| formula | symmetry | system | theory | result |
|---|---|---|---|---|
| Zr2NbCo2 | Immm | - | DFT (r2SCAN) | electronic DOS in a window of about ±0.2 eV centered on the Fermi energy 0.848 states/eV per atom; polycrystalline shear modulus in the Voigt-Reuss-Hill approximation 43.03 GPa; E_Hill 118.5 GPa; Voigt-Reuss-Hill Poisson ratio ν_VRH 0.377; longitudinal sound velocity v_l (polycrystalline) 5.297 km/s; S-wave velocity of the polycrystalline material 2.356 km/s |
| Ti4ZrFe5 | P4/mmm | using the Hf4ZrFe5 cell parameters | DFT (PBEsol) | electronic DOS in a window of about ±0.2 eV centered on the Fermi energy 0.507 states/eV per atom; DOS spin polarization near E_F 32.00 %; largest on-site spin moment 0.197 μB |